Computed values

compound	symmetry	case	method	remark	result
TaVN	P4/nmm, #129	-	MACE-MPA-0 (machine-learned potential)	-	formation energy -0.92 eV per atom
CaNb2O6	P4/mmm, #123	-	MN15	-	theoretical band gap 4.61 eV
CuInBr4	I-4, #82	-	r²SCAN-L	doubtful: it relaxed to a cell whose proportions differ from the given one's by over 8%	electron effective mass 0.42 electron masses
Ba3Cd2P4	C2/m, #12	-	r2SCAN	-	volume 26.5 Å³ per atom
Mo3Pt5	Pmm2, #25	under uniaxial strain of +3.6% in the [100] direction	SG4	-	density of states within about 0.2 eV of the Fermi level 0.868 states/eV per atom
MnFe2Ga	P4/mmm, #123	-	LDA	-	density of states within about 0.2 eV of the Fermi level 0.880 states/eV per atom; mean Fermi velocity 2.854 10⁵ m/s; spin polarisation near the Fermi level 8.83 %; largest spin moment on one atom 1.944 μB; magnetocrystalline anisotropy (positive for an easy axis) 0.008 meV/atom; magnetocrystalline anisotropy per volume (positive for an easy axis) 0.113 MJ/m³
Mn2Fe3Tl4	P-3m1	at 12 GPa	r2SCAN	-	volume 16.1 Å³ per atom
AuAlGeSe4	I-4	-	LDA	-	theoretical band gap 0.79 eV